At the r²SCAN+U+rVV10 level, TiCaRbCl₆ [C2/c, monoclinic] shows a ΔH_f of -2.26 eV per atom.
According to r²SCAN+rVV10, Tl₂RbCsBr₄ [P2/m, monoclinic] has a ΔH_f of -1.45 eV per atom.
According to r²SCAN+rVV10, Na₂CsBSe₃ [Pmmn, orthorhombic] has a ΔH_f of -1.01 eV per atom.
According to r²SCAN+rVV10, CaSrLi₂Cl₆ [R3, rhombohedral] has a ΔH_f of -2.53 eV per atom.
According to r²SCAN, GaRhV [P-62m, hexagonal] has a ΔH_f of -0.52 eV per atom.
At the r²SCAN level, Mg₅Si₃ [I4/mcm, tetragonal] shows a ΔH_f of -0.06 eV per atom.
According to r²SCAN+rVV10, vanadium dioxyfluoride [Pnma, orthorhombic] has a ΔH_f of -2.66 eV per atom.
At the r²SCAN+rVV10 level, TlCdNpCl6 [P-31c] shows a ΔH_f of -1.80 eV per atom.
According to r²SCAN, Ir₄NiSc₅ [P4/mmm, tetragonal] has a ΔH_f of -0.99 eV per atom.
At the r²SCAN level, ScAgS₂ [P3m1, trigonal] shows a ΔH_f of -1.42 eV per atom.
According to r²SCAN, Rh₅FeZr₆ [Cmmm, orthorhombic] has a ΔH_f of -0.69 eV per atom.
According to r²SCAN+rVV10, RbCdSnCl5 [C2/c] has a ΔH_f of -1.51 eV per atom.